formula	symmetry	case	theory	remark	result
elementary step CH₃OH* → CH₃* + OH* on Mo(110) at an Cl precoverage of 5.3 nm⁻²	-	1.12 nm² cell	r2SCAN+rVV10//rev-vdW-DF2	the same calculation in rev-vdW-DF2 missed its lab check on clean surfaces' barriers; the layer rearranges into a higher form than its reference, and a lower one may exist; a structure isn't fully relaxed; a lower path, on which other bonds change too, may exist	reverse barrier height, Eb,rev, from products at infinite separation on the surface 2.56 eV
4H-carborundum	No. 186	Si-site Ti complexed with O at an interstitial site, in its lowest form at each charge	DD-r2SCAN	not checked against measurements	relaxation volume in charge state +1 with the Fermi level at the valence band maximum 14.2 Å^3; V_rel (q = +1, EF = CBM) 14.7 Å^3; formation energy shift per percent of tensile biaxial (001) strain, q = +1, at EF = EV -573 meV/%; strain sensitivity of the defect formation energy under [100] uniaxial tensile stress, signed minimum over orientations (q = +1, Fermi level at VBM) -282 meV/%; upper limit over orientations of the formation energy vs. tensile strain slope, uniaxial stress along [100], charge +1, Fermi energy at the valence band edge -123 meV/%
pre-reactive complex for gas-phase ligand exchange between Si(OCH₃)₄ and AlCl₃ to form SiCl(OCH₃)₃ and Al(CH₃O)Cl₂	-	singlet	ωB97X-D3(BJ)	-	ΔS(298 K, 1 bar) relative to separated reactants -164.2 J/(mol K); Σq_Hirshfeld (atoms of reactant 1) 0.30 e
a-InGaZnO (In:Ga:Zn = 3:2:1)	-	In atom (neighbours O at 2.05, 2.06, 2.15, 2.18 and 2.28 Å; nearest metal Ga at 2.86 Å; 2.43 Å from the defect) at an O vacancy (charge +2; the missing O was bonded to 4 In; nearest metals In at 2.3 Å, In at 2.4 Å, In at 2.6 Å, In at 2.7 Å and Ga at 3.3 Å)	r2SCAN ΔSCF	not checked against measurements; a learned potential made the glass; the structure isn't a minimum in HSE06; without the cell's charged background, about 0.2 eV higher per unit of positive charge	indium 3d core-level binding energy minus its mean value in the film without defects 0.53 eV
a single Ag adatom on bare MgO(100)	-	-	transition-state theory on PBEsol with r2SCAN+rVV10's prefactor	the same calculation in r2SCAN+rVV10 missed its lab check on barriers; only a scale, as the barrier is under 3 kT	site-to-site jump frequency per path along the easiest direction at 400 °C 4.7e+10 s⁻¹
gaseous SeMePh	-	name: methyl(phenyl)selenium	B2GP-PLYP-D3(BJ)//ωB97X-D3(BJ)	not checked against measurements; the ion is at best metastable	adiabatic EA (anion relaxes to weakly associated fragments) -0.16 eV; anion vertical detachment energy (anion consists of loosely bound fragments) 2.37 eV
acid-hydrolytic breaking of the Si-H bond of Si(SiH₃)₂(OH)-H by H₃O⁺ in water, a cluster representing silicon	-	3 further explicit waters, etchant at 1 mol/L, direct path with no adduct	DLPNO-CCSD(T)/CBS//B3LYP-D4 plus ωB97M-V/SMD solvation	this method missed its lab check; the change with temperature is unreliable; probably too high, as the hydronium must stay beside the bond	lg(k/s⁻¹) per bond from Eyring theory at 80 °C and c(etchant) = 1 mol/L -7.1; lg(k/s⁻¹) per bond from Eyring theory at 160 °C and c(etchant) = 1 mol/L -5.1
zinc monoxide	-	Zn-site Cr, charge +2, 2 unpaired electrons, no free-carrier scattering, 1e20 defects/cm³	r2SCAN + T-matrix and Boltzmann transport	this method missed its lab check on dopants that give free carriers; the defect's scattering is probably a little low; leaves out scattering by the defect's spin or reorientation; the longest shear waves are probably too slow	mean defect-induced phonon scattering rate at 0.5 THz 0.024 ns⁻¹; mean defect-induced phonon scattering rate at 1 THz 0.28 ns⁻¹
MgF₂(110)	-	ligand transfer F* + SiHCl(CH3)2 → H* + SiFCl(CH3)2, which hands H to a top Mg atom (originally bonded to 5 F), 1.58 nm² cell	rev-vdW-DF2//r2SCAN+rVV10	r2SCAN+rVV10 missed its lab check on barriers; a lower path may exist; the barrier may be largely the molecule's release from another site; the ligand ends on another atom	overall activation barrier including product desorption (maximum energy increase from any state to a subsequent one) 1.78 eV
HF-mediated Sn–O bond scission in the SnO₂ model cluster Sn(OH)₂F-OSn(OH)₃ in water	-	3 further explicit waters, etchant at 1 mol/L, a path on which the metal first binds the new group	ωB97M-V/C-PCM//B3LYP-D4	this method missed its lab check; includes the metal's uptake of water; the metal may hold too few waters; forms with a further bridge, which can be much lower, were left out	free energy at 25 °C of the intermediate with the bond unbroken and a new non-aqua ligand on the metal centre, relative to the isolated reactants -144.1 kJ mol⁻¹; ΔG‡ of the second TS (Sn–O scission with H transfer, 25 °C) measured from the separated reactants -87.3 kJ mol⁻¹
HF-modified AlN(0001) (2.0 HF adsorbed per nm², top Al initially 75% OH-capped and 25% H₂O-capped)	-	removal of one surface atom as NH3(g), 1.00 nm² cell	HSE06//r2SCAN+rVV10	not checked against measurements; a rebuilt layer, which a real surface needn't reach; an upper bound; the polar slab has an unscreened field; the starting surface has a lower form	energy cost of removal at the easiest site found, with any ligands abstracted from the surface 0.26 eV
low-cristobalite SiO₂(101) (single-silanol coverage: 4.9 nm⁻²)	-	band of the C-H stretch of CH2 bonded to two C (the higher in wavenumber of 2 such; one mode per cell) at the reacting site after the step Ru(chd)(CO)3 → Ru(chd)(CO)2* + CO (chd = 1,3-cyclohexadiene), 1.6 nm² cell	r2SCAN+rVV10	such values missed their lab check in r2SCAN+rVV10; the product may have lower forms	harmonic vibrational frequency 3047 cm-1; band position with Morse anharmonic correction 2912 cm-1; harmonic freq. (deuterated, H → D) 2255 cm-1
N out-diffusion at Si-terminated IrSi(011)	-	axes b < a < c, the most weakly bound atom of an adsorbed layer of 5.1 N atoms/nm² (4 per cell), with the others left on the surface, from its most stable site 2.15 to 4.3 Å deep to that up to 2.15 Å deep	RPBE + harmonic transition-state theory on rescaled rev-vdW-DF2 geometries and vibrations	not checked against measurements; the layer reconstructs the surface, and other reconstructions may be lower; a whole plane shifted sideways, so it may depend on the slab's size	rate constant at 200 °C expressed as log₁₀(k/s⁻¹) -6.2; rate constant at 300 °C expressed as log₁₀(k/s⁻¹) -2.8; rate constant at 400 °C expressed as log₁₀(k/s⁻¹) -0.4
a-InGaZnO (In:Ga:Zn = 1:4:1)	-	O atom (neighbours Ga at 1.91 Å (which has 5 O), Ga at 1.98 Å (4 O), Ga at 1.99 Å (6 O), Zn at 2.31 Å (5 O); 2.92 Å from the defect) at an O vacancy holding one H (charge 0; as H on metal; the missing O was bonded to 2 Ga; nearest metals Ga at 1.7 Å, Ga at 2.1 Å, Ga at 2.7 Å, Zn at 2.8 Å and Zn at 3.1 Å)	LAK on r2SCAN geometries	not checked against measurements; a learned potential made the glass; it may ionize in a larger cell; this form is never the stable one in HSE06	¹⁷O isotropic hyperfine coupling constant -52.3 MHz; ¹⁷O hyperfine tensor eigenvalue closest to zero -42.0 MHz; principal ¹⁷O HFCC (middle in magnitude) -42.1 MHz; oxygen-17 principal hyperfine parameter A of largest magnitude -72.8 MHz
SiF₂/monoclinic ZrO₂(1̄11) adsorption system, bare surface	-	coverage 0.75 per nm², intact	r2SCAN+rVV10	not checked against measurements; electrons probably enter the slab's conduction band, so it's sensitive to the cell and method; a bond of the surface opens	ΔE_ads (negative means binding) -1.60 eV
wurtzite ZnO with Mn on 8.33% of the cation sites	-	stress-free, one quasi-random Zn44Mn4O48 cell, lowest unconstrained path found for polarization reversal in 48 formula units	HSE06 on r2SCAN+rVV10 geometries	a structure has almost no gap, so the k-mesh may be too coarse	theoretical band gap Eg (at the transition state) 1.56 eV
HfO2	Pca21	W on Hf's site, net spin 0 μB at charge +2 and 1 μB at charge +1	HISS	from an extrapolated curve; such barriers missed their lab check, and real ones can be far lower	classical electron capture barrier at charge +2 from the configuration coordinate diagram 1.71 eV
zircon-type ZrSiO₄	-	Pt at an interstitial site	DD-RSH-CAM	a lower state may be missing; spin-orbit coupling matters here, and is left out; less sure for a partly filled d or f shell; the carriers may be the host's own; a charge may not be stable; this method missed its lab check	ε(2-/3-) − Ev 7.31 eV; Ec − ε(2-/3-) 0.69 eV
Al₃N₄Y	No. 8	Al-site Pt, an ordered alloy, on the 2a site with 4 N neighbours at a mean 1.95 Å, with the pure elements as reservoirs	r2SCAN with HSE06 band edges	not checked against measurements	formation energy ΔEf with the Fermi level at the center of the bandgap 6.04 eV; q minimizing the formation energy E_f(q) at EF = Eg/2 above the VBM 0.00 e
hydroxylated α-Al2O3(0001), with 5.1 terminal OH and 5.1 bridging OH per nm²	-	surface O atom (bonded to Al, and to Si of the adsorbate; level with the adsorbate-free surface's top heavy atom) beside the adsorbed product of the step O-H* + SiH3(NiPr2) → O-SiH3* + HNiPr2, coverage 0.73 per nm²	r2SCAN ΔSCF on r2SCAN+rVV10 geometries	its lab check passed, but had no case like this; the product may have lower forms	O 1s binding energy (referenced to the vacuum level of the adsorbate-free surface, calibrated to one measured line) 536.60 eV; binding energy offset of the oxygen 1s photoemission peak from the substrate's own peak 0.08 eV; initial-state contribution to the O 1s core-level shift relative to the substrate peak -0.44 eV; final-state (screening) contribution to the O 1s binding energy shift from the substrate line 0.52 eV
ordered Hf₀.₅Zr₀.₅O₂	No. 7	Hf-site Fe, polar orthorhombic phase, Hf and Zr in alternate (001) planes, charge +1, spin 5/2, about C1 symmetry, nucleus: O with 1 Fe at 1.88 Å, 1 Hf at 2.11 Å and 1 Zr at 2.23 Å, 1.88 Å from the atom with the most spin	HSE06 hybrid DFT	a lower, rearranged state exists	¹⁷O A-tensor eigenvalue of smallest magnitude 2.27 MHz; ¹⁷O A-tensor eigenvalue of intermediate magnitude -3.73 MHz; oxygen-17 hyperfine interaction tensor eigenvalue farthest from zero -13.4 MHz; core-polarization contribution to the ¹⁷O isotropic hyperfine coupling constant 1.45 MHz
amorphous In-Ga-Zn oxide (In:Ga:Zn = 2:1:2)	-	Ga atom (bonded to 4 O; 3.55 Å from the defect) (the lower in coupling of 2 such) at an O vacancy with one H 2.2 Å away (charge -1; as H on metal; the missing O was bonded to 2 In and 1 Zn; the metals nearest to the vacant site are Zn at 1.7 Å, In at 2.0 Å, In at 2.4 Å, Zn at 2.9 Å and Ga at 3.5 Å)	LAK on r2SCAN geometries	such values missed their lab check; a learned potential made the glass; metals trap two of the electrons, and in HSE06 such forms are almost never as stable as charge +1	⁷¹Ga QCC (C_Q) -19.8 MHz
structurally distorted (100)-oriented cubic TaN with a bare surface	-	surface Ta atom (bonded to 5 N, and to C of the adsorbate; 0.4 Å below the adsorbate-free surface's top heavy atom; one of 2 alike) beside reacted CF3 (split into CF2 (on Ta) and F (on Ta)), coverage 0.65 per nm²	r2SCAN ΔSCF on r2SCAN+rVV10 geometries	its lab check passed, but had no case like this; the thin slab distorts; the surface is metastable, as it has a lower form; the slab is probably too thin, so it may be 0.4 eV off; its calibration, in a metal, may not carry over; other products may be lower	binding energy of the Ta 4f7/2 photoemission line (zero at the Fermi level, calibrated using one measured line) 23.54 eV
bare W(110)	-	As atom (bonded to 3 H, and to W of the surface) of intact adsorbed AsH3, coverage 0.88 per nm²	RPBE ΔSCF on r2SCAN+rVV10 geometries	its lab check passed, but had no case like this; its calibration, in a metal, may not carry over; at best metastable, as a reacted form is lower	binding energy of the As 3d5/2 photoemission line (zero at the Fermi level, calibrated using one measured line) 42.42 eV